[r2SCAN meta-GGA] RuAl (space group Pm-3m), cleavage on the (210) plane, cut between atomic planes 0.67 Å apart, with Ru outermost on one side and Al on the other: broken-bond density = 70.5 per nm², longitudinal stiffness coefficient C_nnnn along the plane normal n = 371 GPa
[r2SCAN meta-GGA] nickel monoaluminide (space group Pm-3m, no. 221), (310) cleavage, cleaved between atomic layers 0.90 Å apart, each surface terminated by both Ni and Al: broken-bond density = 77.3 per nm², longitudinal stiffness coefficient C_nnnn along the plane normal n = 267 GPa
[r2SCAN meta-GGA] titanium monocarbide (space group Fm-3m, no. 225), (110) cleavage, cleaved between atomic layers 1.53 Å apart, each surface terminated by both Ti and C: broken-bond density = 30.2 per nm², longitudinal stiffness coefficient C_nnnn along the plane normal n = 519 GPa
[r2SCAN meta-GGA] WSi2 (space group I4/mmm), cleavage on the (112) plane, C11b structure, cut between atomic planes 0.67 Å apart, with Si outermost on both sides: broken-bond density = 48.8 per nm², longitudinal stiffness coefficient C_nnnn along the plane normal n = 524 GPa
[r2SCAN meta-GGA] titanium disilicide (space group Fddd, no. 70), (010) cleavage, C54 phase, b < a < c, cleaved at the 1.20 Å interlayer spacing, both surfaces terminated by Ti and Si: broken-bond density = 51.3 per nm², longitudinal stiffness coefficient C_nnnn along the plane normal n = 338 GPa
[r2SCAN meta-GGA] elemental silicon (space group Fd-3m, no. 227), (110) cleavage, cleaved between atomic layers spaced 1.92 Å apart: broken-bond density = 9.6 per nm², longitudinal stiffness coefficient C_nnnn along the plane normal n = 198 GPa